Simulation summary

LiSr2Zn2GaN4 (P21)
functional: HSE06
theoretical smallest direct band-gap energy Eg,dir: 2.07 eV
theoretical Eg (with SOC): 2.07 eV

Bi4As2Se3 (P-3m1)
functional: HSE06
theoretical smallest direct band-gap energy Eg,dir: 0.62 eV
theoretical Eg (with SOC): 0.00 eV

Sr3CaHfO6 (R-3c)
functional: HSE06
theoretical smallest direct band-gap energy Eg,dir: 5.60 eV
theoretical Eg (with SOC): 5.52 eV

InAlI3 (P21/c)
functional: HSE06
theoretical smallest direct band-gap energy Eg,dir: 3.17 eV
theoretical Eg (with SOC): 3.04 eV

NaSr4SiS4 (C2)
functional: HSE06
theoretical smallest direct band-gap energy Eg,dir: 1.77 eV
theoretical Eg (with SOC): 1.41 eV

KRe8Te8Se8Cl31 (P1)
functional: HSE06+D3
theoretical smallest direct band-gap energy Eg,dir: 1.85 eV
theoretical Eg (with SOC): 1.75 eV
crystal density: 4.76 g/cm³
energy above the convex hull of competing phases: 25 meV atom⁻¹

Sr-åkermanite (Sr2MgSi2O7)
functional: HSE06
theoretical smallest direct band-gap energy Eg,dir: 6.62 eV

SrCu2O4 (I41/a)
functional: HSE06
theoretical smallest direct band-gap energy Eg,dir: 2.31 eV
theoretical Eg (with SOC): 2.31 eV